* ordered Ti0.25Zr0.75SSe (P3m1): EV93 conduction-band effective mass 0.61 mₑ